DFT results

At the r2SCAN with spin–orbit coupling level, ZnSr2PN [P21/m] shows an undoped electrical conductivity over relaxation time at 600 K of 0.00011 ×10¹⁸ per Ω m s and an undoped electrical conductivity over relaxation time at 900 K of 0.0091 ×10¹⁸ per Ω m s.
According to r2SCAN with spin–orbit coupling, LaOSe [Cmce] (remark: The undoped crystal's own electrons and holes change the coefficient by 10 μV/K or more up to 10¹⁹ per cm³ at 900 K, and the second set's often at heavier doping and lower temperature too. Those values hang on the gap, and on giving electrons and holes the same relaxation time. r2SCAN usually makes a gap too narrow. HSE06 gives these bands a gap of 1.38 eV) has an a-axis electrical conductivity per relaxation time σ/τ of the undoped material at 600 K of 6e-05 ×10¹⁸ per Ω m s, an a-axis electrical conductivity per relaxation time σ/τ of the undoped material at 900 K of 0.0014 ×10¹⁸ per Ω m s, an undoped electrical conductivity over relaxation time along the b axis at 600 K of 0.0060 ×10¹⁸ per Ω m s, an undoped electrical conductivity over relaxation time along the b axis at 900 K of 0.18 ×10¹⁸ per Ω m s, a ratio of c-axis electrical conductivity to relaxation time at 600 K without doping of 0.0061 ×10¹⁸ per Ω m s and a ratio of c-axis electrical conductivity to relaxation time at 900 K without doping of 0.18 ×10¹⁸ per Ω m s.
According to HSE06 with spin–orbit coupling, Cu2ZnGeTe3S [Cm] has an undoped electrical conductivity over relaxation time at 300 K of 0.00034 ×10¹⁸ per Ω m s, an undoped electrical conductivity over relaxation time at 600 K of 0.049 ×10¹⁸ per Ω m s and an undoped electrical conductivity over relaxation time at 900 K of 0.36 ×10¹⁸ per Ω m s.
According to r2SCAN with spin–orbit coupling, Ni2In-type CaH2 [P63/mmc] has an undoped electrical conductivity over relaxation time at 600 K of 0.00017 ×10¹⁸ per Ω m s and an undoped electrical conductivity over relaxation time at 900 K of 0.011 ×10¹⁸ per Ω m s.